Calculated properties

With SOGGA, we obtain for the (11-20) surface of Ge<sub>4</sub>NiPt<sub>2</sub> in R-3m (9.8-Å-thick slab) (remark: doubtful: it includes the strain energy of another functional's geometry) a surface energy γ of 1.22 J m⁻². Calculations on the (110) surface of GaHf<sub>2</sub>Zn<sub>2</sub> in Cmmm (4.0-Å-thick slab) with r2SCAN+SOC yield a surface energy γ of 1.83 J m⁻². Calculations on the (11-20) surface of AuFeO<sub>6</sub>Sr<sub>2</sub> in R-3 (8.4-Å-thick slab) with hybrid DFT (HSE06) (remark: not the ground state; doubtful: it includes the strain energy of another functional's geometry) yield a surface energy γ of 0.98 J m⁻². Calculations on the (100) surface of AsNbOY in P4/nmm (9.8-Å-thick slab) with HISS (remark: doubtful: it includes the strain energy of another functional's geometry) yield a surface energy γ of 1.64 J m⁻². With SevenNet-l3i5 (machine-learned potential), we obtain for the (100) surface of BaBiFS<sub>2</sub> in P4/nmm (10.5-Å-thick slab) a surface energy γ of 0.41 J m⁻². Calculations on the (11-20) surface of Y2TeSe in P63/mmc (6.1 Å film) with hybrid DFT (HSE06) (remark: doubtful: it includes the strain energy of another functional's geometry) yield a surface energy γ of 0.86 J m⁻². With DFT (PBEsol), we obtain for the (001) surface of NiTa in P4/nmm (5.8-Å-thick slab) a surface energy γ of 3.70 J m⁻². Calculations on the (100) surface of Pd3Te2 in Cmcm (7.8 Å film) with BEEF-vdW (remark: doubtful: it includes the strain energy of another functional's geometry) yield a surface energy γ of 0.57 J m⁻². Calculations on the (101) surface of AuBaNiP in P4/nmm (3.7-Å-thick slab) with r2SCAN+SOC (remark: doubtful: it includes the strain energy of another functional's geometry) yield a surface energy γ of 0.72 J m⁻². Calculations on the (010) surface of C<sub>2</sub>Hf<sub>4</sub>N<sub>3</sub>Nb in Cm (6.8-Å-thick slab) with HSE12s (remark: doubtful: it includes the strain energy of another functional's geometry) yield a surface energy γ of 1.68 J m⁻². Calculations on the (100) surface of Zr2Sn in P4/nmm (4.1 Å film) with hybrid DFT (HSE06) (remark: doubtful: it includes the strain energy of another functional's geometry) yield a surface energy γ of 1.72 J m⁻². With DFT (r2SCAN), we obtain for the (110) surface of NiPdSnTi in F-43m (8.8-Å-thick slab) a surface energy γ of 1.40 J m⁻². With MACE-MPA-0 (machine-learned potential), we obtain for the (100) surface of Y2Sc3GaN6 in C2/m (20.6 Å film) a surface energy γ of 0.85 J m⁻². With DFT (PBEsol), we obtain for the (111) surface of antifluorite Mg2Ge in Fm-3m (3.7 Å film) a surface energy γ of 0.70 J m⁻². With hybrid DFT (HSE06), we obtain for the (101) surface of Cu<sub>4</sub>Ni<sub>2</sub>Y in I4/mmm (3.8-Å-thick slab) (remark: doubtful: it includes the strain energy of another functional's geometry) a surface energy γ of 1.62 J m⁻². With hybrid DFT (HSE06), we obtain for the (100) surface of Ru<sub>2</sub>Si<sub>2</sub>Zr in I4/mmm (6.1-Å-thick slab) (remark: doubtful: it includes the strain energy of another functional's geometry) a surface energy γ of 2.68 J m⁻².